Compound	Space group	System	Method	Remark	Result
Cr2TeO6	-	(001) film, roughly 9 angstroms thick	DFT (r2SCAN)	-	magnetic moment 0.44 μB/atom
CoAlCl6	-	neutral chlorine vacancy (VCl) in a sheet, cell size N_atoms = 32	r2SCAN+rVV10	doubtful: the run may have ended in a false, metastable or unconverged electronic or spin state	workfunction 7.03 eV
triclinic ordered Sr1.75Ca0.25Ni	P1, #1	-	DFT-PBEsol	-	mean atomic volume 33.5 A^3/atom
orthorhombic ordered GaP0.6Sb0.4	Imm2, #44	tin-on-phosphorus substitution (SnP) (site 1 of 2), 1/9 substitution	DFT-PBEsol	-	DOS within ~0.4 eV of E_F 0.160 states/eV per atom
tetragonal ZrPdAg	I4mm, #107	-	MACE-MPA-0 (machine-learned potential)	-	elastic modulus C44 64.39 GPa; ν (Hill average) 0.341
Y3Al	Pm-3m	-	r2SCAN+rVV10	-	calculated E_gap 0.00 eV
(010)-oriented triclinic Ag5In2Sn2 surface	P-1, #2	t_film = 10.2 Å	DFT (r2SCAN)	doubtful	DOS within ~0.2 eV of E_F 0.266 states/eV per atom
cubic ordered Sr0.5Ca0.5Ga2	F-43m, #216	neutral calcium vacancy (VCa), cell size N_atoms = 48	PBEsol+D3(BJ)	doubtful	DOS within ~0.4 eV of E_F 0.543 states/eV per atom
(111)-oriented cubic Sc2Ni6B surface	Fm-3m, #225	t_film = 13.0 Å	DFT-PBEsol	-	calculated E_gap 0.00 eV
triclinic Pd5Al2	P-1, #2	neutral aluminum vacancy (VAl), cell size N_atoms = 28	DFT (r2SCAN)	-	DOS within ~0.4 eV of E_F 0.398 states/eV per atom
tetragonal FeAlGe	P4/nmm, #129	-	DFT-PBEsol	-	DOS within ~0.2 eV of E_F 0.646 states/eV per atom; Hill shear modulus 78.22 GPa; Young's modulus E in the Hill approximation 198.5 GPa; elastic modulus C11 254.6 GPa; elastic modulus C12 54.86 GPa; elastic modulus C13 97.29 GPa
Ti6In2N	P-3m1	neutral O interstitial, 27-atom cell, from the pure elements	AM05	doubtful: it includes the strain energy of another functional's geometry	formation enthalpy -3.74 eV
tetragonal BaPd3Ga4	P4/mmm, #123	zinc-on-gallium substitution (ZnGa), 1/16 substitution	DFT (r2SCAN)	-	lattice constant a 4.385 angstrom; cell parameter along the c axis 8.299 angstrom; average of the 9 shortest interatomic distances from the doping site 2.818 angstrom; relative change in mean atomic volume -0.197 %
(010)-oriented monoclinic Pd6ZnIn5 surface	C2/m, #12	t_film = 13.7 Å	hybrid DFT (HSE06)	-	calculated E_gap 0.00 eV
MnFeCo3Ni3	C2/m	-	DFT-PBEsol	-	DOS within ~0.4 eV of E_F 1.218 states/eV per atom; spin polarization near the Fermi level -6.49 %; largest local magnetic moment (spin contribution) 2.704 μB
Ti2Rh3Cu	P-3m1	(10-10) surface, 3.7 Å film	DFT (r2SCAN)	-	DOS within ~0.2 eV of E_F 0.888 states/eV per atom
V5Mo	P-3m1	neutral V-on-Mo antisite, 36-atom cell, V-rich	DFT-PBEsol	-	formation enthalpy -0.02 eV
monoclinic NiAu2Ag3Pd6In3	Cm, #8	-	DFT-PBEsol	-	magnetic moment 0.02 μB/atom
monoclinic HfZr6N7	C2/m, #12	-	hybrid DFT (HSE06)	-	DOS within ~0.4 eV of E_F 0.266 states/eV per atom
Na2AgCl3	Immm	-	hybrid DFT (HSE06)	-	lattice constant a 4.000 angstrom; lattice constant b 5.626 angstrom; cell parameter along the c axis 11.91 angstrom; crystallographic density D_x 3.225 g/cm³; average nearest-neighbor distance 2.808 angstrom; shortest interatomic contact 2.807 angstrom
Ca3Pt3Cu	Cmcm	Zn substituting for Cu, 1 in 6	optPBE-vdW	-	DOS within ~0.4 eV of E_F 0.400 states/eV per atom
L21 TiPd2Sn	-	cobalt-on-palladium substitution (CoPd), 1/16 substitution	DFT-PBEsol	-	ΔE_sub 0.63 eV
(010)-oriented orthorhombic SnHg3Se4 surface	Pmn21, #31	t_film = 15.0 Å	rev-vdW-DF2	doubtful: it includes the strain energy of another functional's geometry	surface formation energy 0.18 J/m2
ZrNiAuAl	P-3m1	(10-10) surface, 14.7 Å film	DFT (r2SCAN)	-	surface formation energy 2.16 J/m2
TiTaRuAl5	P4/mmm	-	DFT (r2SCAN)	-	DOS within ~0.4 eV of E_F 0.602 states/eV per atom
monoclinic ordered InGa0.5Al0.5Se3	C2/c, #15	-	DFT (r2SCAN)	-	mean atomic volume 26.6 A^3/atom
trigonal ordered Hf0.5Zr0.5S0.25Se1.75	P3m1, #156	tellurium-on-selenium substitution (TeSe) (site 2 of 7), 1/28 substitution	HSE06+D3(BJ)	-	calculated maximum gap around the Fermi energy 0.985 eV; calculated electronic gap between occupied and empty levels 0.985 eV
monoclinic ScTi7Mo2Al6	C2, #5	-	DFT (r2SCAN)	doubtful: it includes the strain energy of another functional's geometry	ΔE_f -0.39 eV per atom
L10 FeNi	P4/mmm	(110) surface, 3.5 Å film	DFT-PBEsol	-	magnetic moment 1.78 μB/atom
rhombohedral CaTl2PbBr6	R3, #146	-	DFT (r2SCAN)	-	ΔE_f -1.51 eV per atom
orthorhombic SrCaAuAl	Amm2, #38	neutral aluminum antisite on the strontium site (AlSr), cell size N_atoms = 24	DFT (r2SCAN)	-	DOS within ~0.4 eV of E_F 0.616 states/eV per atom
(101)-oriented tetragonal Au5Cu4Ge surface	P4/mmm, #123	t_film = 12.2 Å	SOGGA	-	DOS within ~0.2 eV of E_F 0.286 states/eV per atom